DFT results

DFT-r2SCAN predicts that Ba2Ni3N2 (Aea2) has a D_calc of 5.90 g/cm^3, a formation energy with respect to competing phases of 18 meV atom⁻¹, a cohesion energy of 4.44 eV atom⁻¹ and a total density of states (TDOS) at EF of 0.37 per eV per atom.
DFT-r2SCAN predicts that orthorhombic Sc2Pt5Ga (Cmmm) has a D_calc of 14.87 g/cm^3, a formation energy with respect to competing phases of -5 meV atom⁻¹, a cohesion energy of 6.02 eV atom⁻¹ and a total density of states (TDOS) at EF of 0.40 per eV per atom.
r2SCAN+U gives monoclinic CaV2O4 (P21/c) a D_calc of 4.61 g/cm^3 and a formation energy with respect to competing phases of -72 meV atom⁻¹.
DFT-r2SCAN gives tetragonal Dy4Hg (I4/mmm) a D_calc of 9.73 g/cm^3 and a total density of states (TDOS) at EF of 0.74 per eV per atom.
DFT-r2SCAN predicts that triclinic Pd15VSe32 (P-1) has a D_calc of 6.87 g/cm^3, a formation energy with respect to competing phases of 28 meV atom⁻¹, a cohesion energy of 3.39 eV atom⁻¹ and a total density of states (TDOS) at EF of 0.00 per eV per atom.
r2SCAN+rVV10 gives tetragonal Ga4SnSb2Te (I-42m) a D_calc of 5.51 g/cm^3, a formation energy with respect to competing phases of 21 meV atom⁻¹ and a cohesion energy of 3.15 eV atom⁻¹.
DFT-PBEsol gives hexagonal Sc2InN (P63/mmc) a D_calc of 5.43 g/cm^3, a formation energy with respect to competing phases of 29 meV atom⁻¹ and a total density of states (TDOS) at EF of 0.57 per eV per atom.
DFT-r2SCAN gives tetragonal CaLa2Se4 (I-42d) a D_calc of 5.66 g/cm^3, a formation energy with respect to competing phases of 15 meV atom⁻¹ and a cohesion energy of 5.20 eV atom⁻¹.
DFT-r2SCAN predicts that tetragonal SnGe2Si (I-42d) has a D_calc of 4.92 g/cm^3, a formation energy with respect to competing phases of 38 meV atom⁻¹ and a cohesion energy of 3.88 eV atom⁻¹.
DFT-PBEsol predicts that tetragonal TaPd (P4/nmm) has a D_calc of 14.81 g/cm^3, a formation energy with respect to competing phases of 4 meV atom⁻¹ and a total density of states (TDOS) at EF of 0.53 per eV per atom.
DFT-r2SCAN predicts that rock-salt ScBi (Fm-3m) has a D_calc of 7.77 g/cm^3, a formation energy with respect to competing phases of 10 meV atom⁻¹, a cohesion energy of 4.00 eV atom⁻¹ and a total density of states (TDOS) at EF of 0.15 per eV per atom.
r2SCAN+rVV10 predicts that CdSnBi2 (I-42d) has a D_calc of 7.18 g/cm^3, a formation energy with respect to competing phases of 82 meV atom⁻¹, a cohesion energy of 2.39 eV atom⁻¹ and a total density of states (TDOS) at EF of 0.04 per eV per atom.
DFT-r2SCAN predicts that cubic Li2CuGe (F-43m) has a D_calc of 4.83 g/cm^3, a formation energy with respect to competing phases of -24 meV atom⁻¹, a cohesion energy of 3.06 eV atom⁻¹ and a total density of states (TDOS) at EF of 0.25 per eV per atom.
r2SCAN+rVV10 gives MnGeTe3 (R-3) a D_calc of 5.97 g/cm^3, a formation energy with respect to competing phases of 7 meV atom⁻¹, a cohesion energy of 3.27 eV atom⁻¹ and a total density of states (TDOS) at EF of 0.36 per eV per atom.
r2SCAN+rVV10 predicts that Zn2Sn2SbAs3 (C2) has a D_calc of 5.61 g/cm^3, a formation energy with respect to competing phases of 14 meV atom⁻¹ and a cohesion energy of 2.96 eV atom⁻¹.
DFT-r2SCAN predicts that Hg3In2S6 (R3) has a D_calc of 5.85 g/cm^3, a formation energy with respect to competing phases of 50 meV atom⁻¹ and a cohesion energy of 2.61 eV atom⁻¹.
DFT-r2SCAN predicts that tetragonal Nb4FeSi (P4/mcc) has a D_calc of 7.79 g/cm^3, a formation energy with respect to competing phases of 79 meV atom⁻¹, a cohesion energy of 6.10 eV atom⁻¹ and a total density of states (TDOS) at EF of 0.91 per eV per atom.
DFT-r2SCAN gives monoclinic Li3Cu4CoO8 (C2/m) a D_calc of 5.38 g/cm^3, a formation energy with respect to competing phases of 42 meV atom⁻¹, a cohesion energy of 4.21 eV atom⁻¹ and a total density of states (TDOS) at EF of 0.26 per eV per atom.
DFT-r2SCAN gives orthorhombic Ti2NiB2 (Cmmm) a D_calc of 5.59 g/cm^3, a formation energy with respect to competing phases of 24 meV atom⁻¹, a cohesion energy of 6.09 eV atom⁻¹ and a total density of states (TDOS) at EF of 0.55 per eV per atom.
DFT-r2SCAN gives rhombohedral Ba3Sb2O8 (R-3m) a D_calc of 5.70 g/cm^3, a formation energy with respect to competing phases of 60 meV atom⁻¹ and a cohesion energy of 4.94 eV atom⁻¹.
r2SCAN+rVV10 gives orthorhombic MgZnGe (Pnma) a D_calc of 5.15 g/cm^3, a formation energy with respect to competing phases of 29 meV atom⁻¹, a cohesion energy of 2.66 eV atom⁻¹ and a total density of states (TDOS) at EF of 0.18 per eV per atom.
r2SCAN+rVV10 predicts that orthorhombic SrSnS3 (Pnma) has a D_calc of 4.44 g/cm^3, a formation energy with respect to competing phases of -23 meV atom⁻¹ and a cohesion energy of 4.24 eV atom⁻¹.
r2SCAN+rVV10 predicts that orthorhombic Mg2HgS3 (Fdd2) has a D_calc of 4.09 g/cm^3, a formation energy with respect to competing phases of 54 meV atom⁻¹ and a cohesion energy of 3.42 eV atom⁻¹.
DFT-r2SCAN predicts that orthorhombic SrPdIn (Pnma) has a D_calc of 6.86 g/cm^3, a formation energy with respect to competing phases of -16 meV atom⁻¹, a cohesion energy of 3.48 eV atom⁻¹ and a total density of states (TDOS) at EF of 0.49 per eV per atom.
r2SCAN+rVV10 predicts that tetragonal MgCd2ZnTe4 (I-4) (spin-restricted) has a D_calc of 5.26 g/cm^3 and a cohesion energy of 2.66 eV atom⁻¹.
DFT-r2SCAN predicts that weberite-type Sm3TaO7 (C2221) has a D_calc of 7.95 g/cm^3 and a formation energy with respect to competing phases of -28 meV atom⁻¹.
DFT-r2SCAN gives trigonal ScGeO3 (P-31m) a D_calc of 3.93 g/cm^3, a formation energy with respect to competing phases of 90 meV atom⁻¹ and a cohesion energy of 5.97 eV atom⁻¹.
DFT-r2SCAN gives Nb3Si2 (P4/mbm) a D_calc of 7.01 g/cm^3, a formation energy with respect to competing phases of 16 meV atom⁻¹, a cohesion energy of 6.43 eV atom⁻¹ and a total density of states (TDOS) at EF of 0.66 per eV per atom.
DFT-r2SCAN predicts that orthorhombic V4C3 (Cmmm) has a D_calc of 5.76 g/cm^3, a formation energy with respect to competing phases of 62 meV atom⁻¹, a cohesion energy of 6.50 eV atom⁻¹ and a total density of states (TDOS) at EF of 0.61 per eV per atom.
r2SCAN+rVV10 gives Ti3Ge (I-4) a D_calc of 5.41 g/cm^3, a formation energy with respect to competing phases of 18 meV atom⁻¹, a cohesion energy of 5.20 eV atom⁻¹ and a total density of states (TDOS) at EF of 0.87 per eV per atom.
DFT-r2SCAN gives tetragonal RbAgO (I4/mmm) a D_calc of 4.75 g/cm^3, a formation energy with respect to competing phases of -72 meV atom⁻¹ and a cohesion energy of 3.00 eV atom⁻¹.
In the lab, Hf3Ni2Si3 (Cmcm) shows a density of 9.97 g/cm³ (orthorhombic, X-ray density, X-ray diffraction). DFT-r2SCAN gives orthorhombic Hf3Ni2Si3 (Cmcm) a D_calc of 10.16 g/cm^3, a formation energy with respect to competing phases of -1 meV atom⁻¹, a cohesion energy of 6.20 eV atom⁻¹ and a total density of states (TDOS) at EF of 0.40 per eV per atom.